Calculated properties

Within DFT (r2SCAN), a (11-20) film of HgGeS (about 9 Å thick) is found to have an electron affinity of 4.3 eV. A neutral Si vacancy in UOs2Si2 (C2/m) (30-atom cell, from the pure elements) was studied in hybrid DFT (HSE06) (remark: doubtful: it includes the strain energy of another functional's geometry), where its ΔE_f equals 5.3 eV. Chlorine at the fluorine position (site 3 of 4) in Y2SrF8 (C2, monoclinic) (substituted fraction x = 1/24) was studied in r2SCAN+D3(BJ), where its calculated widest band gap in the vicinity of the Fermi level equals 7.052 eV and its calculated occupied-unoccupied gap equals 7.052 eV. Within r2SCAN+SOC, Y12Pb2As7Sb7 (P-1) (close pair) is found to have a N(E) within ~0.4 eV of E_F of 0.270 states/eV per atom. Ga2Ca2Sr (100) (I4/mmm, tetragonal) (9.7 Å thin film) was studied in HSEsol, where its N(E) within ~0.2 eV of E_F equals 0.609 states/eV per atom. Within DFT (r2SCAN), a neutral missing iron atom in Pt9FeCr2 (P4/mmm, tetragonal) (48-atom host supercell, chemical potentials taken from the elemental phases) is found to have a ΔE_f of 1.7 eV. Within hybrid DFT (HSE06), GaMg2Ge (P21/m, monoclinic) is found to have a calculated energy band gap of 0.0 eV. A two-dimensional crystal of Mo4WS4Se6 (Cm, monoclinic) (2L) was studied in r2SCAN+D3(BJ) (remark: doubtful), where its valence band maximum below the vacuum level equals 5.6 eV. Silicon at the germanium position in Ba4GeTeI2 (P2/m, monoclinic) (substituted fraction x = 1/4) was studied in hybrid DFT (HSE06), where its calculated widest band gap in the vicinity of the Fermi level equals 0.426 eV and its calculated occupied-unoccupied gap equals 0.426 eV. A neutral missing zirconium atom in ZrHfN2 (Pmmn, orthorhombic) (cell size N_atoms = 32) was studied in DFT (PBEsol), where its N(E) within ~0.4 eV of E_F equals 0.270 states/eV per atom. Within BEEF-vdW, gallium at the aluminum position (13-fold site) in Al5Ni2RuTi2 (P4/mmm, tetragonal) (substituted fraction x = 1/20) is found to have a N(E) within ~0.4 eV of E_F of 0.614 states/eV per atom. Within DFT (r2SCAN), Se substituting for Ni in 2H-BaNiO3 (P63/mmc) (1 in 6) is found to have a net spin magnetic moment per cell of 2 μ_B and a maximum local spin moment of 0.802 μ_B. Within DFT (LDA), a neutral copper-on-yttrium antisite in Cu4YP2 (P42/mnm, tetragonal) (28-atom host supercell, chemical potentials taken from the elemental phases) (remark: doubtful: it includes the strain energy of another functional's geometry) is found to have a ΔE_f of 4.5 eV. Ag3Ti2 (I4/mmm, tetragonal) was studied in hybrid DFT (HSE06), where its N(E) within ~0.4 eV of E_F equals 0.475 states/eV per atom, its spin polarization ratio near the Fermi energy equals 4.54 % and its maximum local spin moment equals 1.018 μ_B. Bismuth at the cadmium position (next to 2 S and 2 Se) in Cd4S3Se (P-4m2, tetragonal) (substituted fraction x = 1/16) was studied in r2SCAN-L (remark: doubtful: it includes the strain energy of another functional's geometry), where its energy of substitution equals 2.3 eV. The (100) surface of KSmPdO3 (C2/m) (6.3 Å film) was studied in DFT (PBEsol), where its mean nearest-neighbour (NN) spacing equals 2.207 Å, its slab thickness between the outermost nuclei equals 4.035 Å and its shortest interatomic distance d_min equals 1.963 Å. Within DFT (PBEsol), the (110) surface of Ti2MoMn3 (P4/mmm) (6.2 Å film) is found to have a N(E) within ~0.2 eV of E_F of 1.094 states/eV per atom, a spin polarization ratio near the Fermi energy of -33.98 % and a maximum local spin moment of 2.026 μ_B. Within DFT (PBEsol), tin at the germanium position (4-fold site) in Co4MnGe6 (I-42m, tetragonal) (substituted fraction x = 1/18) is found to have an energy of substitution of 0.7 eV. Ga5Zn3 (R-3m, rhombohedral) was studied in DFT (PBEsol) (remark: doubtful), where its N(E) within ~0.4 eV of E_F equals 0.337 states/eV per atom. A neutral P-on-N antisite in In4NP2As (Amm2) (32-atom cell, from the pure elements) was studied in PBEsol+D3(BJ) (remark: doubtful: it includes the strain energy of another functional's geometry), where its ΔE_f equals -1.1 eV. Within SevenNet-l3i5 (machine-learned potential), a neutral vanadium-on-germanium antisite in WV6Ge (Pm-3, cubic) (32-atom host supercell, chemical potentials taken from the elemental phases) is found to have a ΔE_f of 1.4 eV. RbFr5H2Cl4 (Cm, monoclinic) (near pair) was studied in r2SCANh (remark: doubtful: it includes the strain energy of another functional's geometry), where its pair interaction energy (negative = attractive) equals -0.021 eV. Within DFT (LDA), Pt2Se3Te (P21/m, monoclinic) is found to have a N(E) within ~0.4 eV of E_F of 0.337 states/eV per atom. Within SOGGA, a neutral boron-on-arsenic antisite in B8N3P4As (Pmm2, orthorhombic) (64-atom host supercell, chemical potentials taken from the elemental phases) (remark: doubtful: it includes the strain energy of another functional's geometry) is found to have a ΔE_f of 0.1 eV.